Calculated properties

We ran PBE on the gallium tin nitride GaSn2N (P6_3/mmc) and found that its formation energy is 0.3 eV atom⁻¹.
When the calcium titanium vanadium oxide Ca2TiVO6 (P4/mmm) is calculated with r2SCAN, the formation energy is -3.2 eV atom⁻¹.
We ran PBE on the mercury manganese aluminum selenide HgMnAl4Se8 (F-43m) (remark: not the ground state) and found that its formation energy is -0.7 eV atom⁻¹.
When intermetallic NiCu2 (Fm-3m) is calculated with RPBE, the formation energy is 0.5 eV atom⁻¹.